According to HSEsol, Zn2GaPN4 (I-4) has a calculated band gap of 3.88 eV.
According to HSE06, the Al3GaP2Sb2(010) surface (Cm) (4.1 Å slab) has an ionization potential of 5.86 eV.
According to PBEsol, the (10-10) facet of KCrS2 (potassium chromium disulfide) (P-3m1) (12.4 Å slab) has a surface energy of 0.48 J/m².
According to r²SCAN+rVV10, neutral Mo on the Ta site (site 2 of 2) in MoTa2ZrS8 (Pmm2) (supercell size: 24 atoms, reference: pure elements) has a defect formation energy of 0.84 eV.
At the r²SCAN level, Mn substituting for Hf (14-fold site) in Hf3GaC (Cmcm) (8.33% Mn) (remark: doubtful: the run may have ended in a false, metastable or unconverged electronic or spin state) shows a density of states within about 0.4 eV of the Fermi level of 0.613 states/eV per atom, a net spin moment of the cell of 0.025 μB and a largest spin moment on one atom of 0.003 μB.
According to r²SCAN, the Zn2CuMgSe4(100) surface (I-42m) (8.4 Å slab) has a density of states within about 0.2 eV of the Fermi level of 0.216 states/eV per atom.
At the BLYP level, As on the S site in Mg4STe3 (Pmm2) (1 of 4 replaced) shows a net spin moment of the cell of 0.997 μB and a largest spin moment on one atom of 0.292 μB.
At the HSE06 level, CaYPTe (R3m) shows a volume of 27.3 Å³ per atom.